- Ni4Pd3Mn (Immm, #71): BEEF-vdW (remark: doubtful: it includes the strain energy of another functional's geometry) formation energy -0.05 eV per atom
- Zr5Al15La3O37 (Cc, #9): HSE formation energy -3.18 eV per atom
- Pb2CaTe2Se (Immm, #71): r²SCAN formation energy -1.03 eV per atom
- WCrMo (P-4m2, #115): PET-OMat-S (machine-learned potential) formation energy 0.28 eV per atom